Computed values

| Formula | Symmetry | Functional | Remark | Result |
|---|---|---|---|---|
| tetragonal BaCa2Ti2O7 | #139 | r²SCAN | has imaginary modes | largest imaginary phonon frequency -111 1/cm; highest lattice vibrational frequency 810 1/cm; highest zone-center longitudinal optical phonon frequency 773 1/cm |
| orthorhombic MgNb2O4 | #57 | r²SCAN | has imaginary modes | largest imaginary phonon frequency -18 1/cm; highest lattice vibrational frequency 728 1/cm |
| tetragonal Bi2MoO6 | #136 | r²SCAN | has imaginary modes | largest imaginary phonon frequency -229 1/cm; highest lattice vibrational frequency 780 1/cm |
| monoclinic InTaO3 | #12 | r²SCAN | has imaginary modes | largest imaginary phonon frequency -43 1/cm; highest lattice vibrational frequency 950 1/cm |
| tetragonal Sr3Sc2O6 | #139 | r²SCAN | has imaginary modes | largest imaginary phonon frequency -70 1/cm; highest lattice vibrational frequency 732 1/cm; highest zone-center longitudinal optical phonon frequency 732 1/cm |
| Pb6(Te2O6)(TeO3)2Br4 | C2/m | r²SCAN | has imaginary modes | largest imaginary phonon frequency -19 1/cm; highest lattice vibrational frequency 759 1/cm; highest zone-center longitudinal optical phonon frequency 759 1/cm |
| rhombohedral As2S3 | #166 | r²SCAN+rVV10 | has imaginary modes | largest imaginary phonon frequency -91 1/cm; highest lattice vibrational frequency 343 1/cm |
| MoO2Br2 | Cc | r²SCAN+rVV10 | has imaginary modes | largest imaginary phonon frequency -44 1/cm; highest lattice vibrational frequency 990 1/cm |
| tetragonal Sr3CoO5 | #140 | r²SCAN+U | has imaginary modes | largest imaginary phonon frequency -108 1/cm; highest lattice vibrational frequency 756 1/cm; highest zone-center longitudinal optical phonon frequency 734 1/cm |
| monoclinic Ac4PdO7 | #12 | r²SCAN | has imaginary modes | largest imaginary phonon frequency -126 1/cm; highest lattice vibrational frequency 595 1/cm; highest zone-center longitudinal optical phonon frequency 572 1/cm |
| monoclinic Sn2SiF8 | #12 | r²SCAN+rVV10 | has imaginary modes | largest imaginary phonon frequency -41 1/cm; highest lattice vibrational frequency 802 1/cm; highest zone-center longitudinal optical phonon frequency 802 1/cm |
| triclinic Ag2CrF8 | #2 | r²SCAN | has imaginary modes | largest imaginary phonon frequency -41 1/cm |
| hexagonal Cs2Pt | #194 | r²SCAN | has imaginary modes | largest imaginary phonon frequency -26 1/cm; highest lattice vibrational frequency 92 1/cm; highest zone-center longitudinal optical phonon frequency 86 1/cm |
| YWO4 | Cmmm | r²SCAN+U | has imaginary modes | largest imaginary phonon frequency -46 1/cm; highest lattice vibrational frequency 857 1/cm |
| monoclinic Sr2InTaO6 | #12 | r²SCAN | has imaginary modes | largest imaginary phonon frequency -67 1/cm; highest lattice vibrational frequency 823 1/cm |
| orthorhombic Ba4Y2Cu5PdO14 | #69 | r²SCAN | has imaginary modes | largest imaginary phonon frequency -158 1/cm |